First-principles data

r²SCAN gives Ru substituting for Cu at the Σ5 (310)[001] symmetric tilt grain boundary in θ-CuAl2 (1.1 solute atoms per nm²) (remark: may include another fault beside the boundary; the solute's site lies off the boundary plane) a shortest Ru-Al distance of 2.39 Å, a shortest Ru-Cu distance of 2.44 Å, a Bader charge of the Ru solute of -4.24 e and an expansion normal to the boundary, relative to the clean one of 0.02 Å.